{"formula": "orthorhombic AgTaO3", "xc": "HSE06", "theoretical smallest direct gap [eV]": 3.29}
{"formula": "Te6BrCl2", "sg": "Cm", "xc": "DD-r²SCANH with spin-orbit coupling", "lowest direct band-to-band transition energy minus band gap in DD-r2SCANH [eV]": 0.05}